Simulation summary

Compound, System, Functional, Remark, Result
Cl interfacial diffusion along the coincidence boundary between Ir(111) and 3C-SiC(111) terminated by Si, "4:3 coincidence cell, rotation angle 30°, SiC strained by 1.9% and 1.9%", PBEsol, the same calculation in r2SCAN missed its lab check; an idealized interface, "Q along [-101] (formation + migration) 3.89 eV; Q along [1-21] (formation + migration) 3.89 eV; activation energy difference relative to bulk diffusion, along the easiest direction 0.42 eV; ΔQ + E_seg for the direction of lowest activation energy, with ΔQ = Q_gb − Q_bulk -1.57 eV"
O migration along the Σ5 (210)[001] symmetric tilt grain boundary in fcc Cu, -, PBEsol, the same calculation in r2SCAN missed its lab check, "Q along [001] (formation + migration) 0.36 eV; Q along [1-20] (formation + migration) 0.68 eV; activation energy difference relative to bulk diffusion, along the easiest direction -0.21 eV; ΔQ + E_seg for the direction of lowest activation energy, with ΔQ = Q_gb − Q_bulk -1.39 eV"